Simulation summary

Mo2O6·H2O (P21, #4) was studied in r²SCAN+rVV10, where its density equals 4.25 g/cm³, its energy above competing phases equals 23 meV/atom and its cohesive energy equals 5.12 eV/atom.